First-principles data

At the derived from the RPA on formation and cohesion (on r2SCAN's orbitals) level, Nb4Ba3O12 (Im-3m) shows a formation energy per O atom by the RPA of -4.79 eV.

At the r²SCAN level, Fe3Ta4 (P6/mmm) shows a magnetisation μ0M in r2SCAN of 0.54 T, a self-consistent anisotropy field in r2SCAN of -10.8 T, a self-consistent bound on the energy product in r2SCAN of 0 kJ/m³ and a self-consistent magnetic hardness κ in r2SCAN of 0.00.

According to r²SCAN, CaLiAs (111) (Pnma) has a surface energy of 0.9 J/m2.

At the r²SCAN level, Rh2Pr3Ge3 (Cmcm) (no spin) shows a density of 7.92 g/cm³ and a states at Fermi level of 0.579 per eV per atom.

According to AFQMC on cohesion (against r2SCAN), beta-lead(II) fluoride has a correction by AFQMC to the cohesive energy of 0.10 eV per atom.

At the AFQMC on the volume (with the RPA's size correction and r2SCAN's curve) level, PtNa2H6 (Fm-3m) shows a bulk modulus by AFQMC of 37 GPa and a volume by AFQMC of 10.57 Å³ per atom.

At the r2SCAN+U level, Na3Ni2SbO6 (C2/m) shows a net moment of 0.0 μB/atom.

At the r2SCAN+D4 level, CH4O2N2 (P212121) shows a calculated least direct gap of 6.04 eV.

At the HSE level, Cs2B12I12 (R-3) shows a calculated band gap of 2.7 eV.

At the r²SCAN level, the (211) surface of RaHfO3 (Pm-3m) shows a surface energy of 1.4 J/m2.

According to r²SCAN, D019 PtCo3 has a density of 12.87 g/cm³, an energy above competing phases of -49 meV/atom, a cohesive energy of 5.08 eV/atom and a states at Fermi level of 0.49 per eV per atom.

At the r²SCAN level, Hg2BeTe3 (Imm2) shows a volume of 31 Å³/atom.

At the LDA level, GaAu (Pnma) shows a net moment of 0.0 μB/atom.

At the r²SCAN level, MnMoP (012) (Pnma) shows a surface energy of 1.8 J/m2.

According to r²SCAN, Co2Fe15Nd2 (R-3m) has an energy of formation of 0.1 eV/atom.

According to r2SCAN+rVV10, AcNaS2 (R-3m) has a bulk modulus of 39 GPa.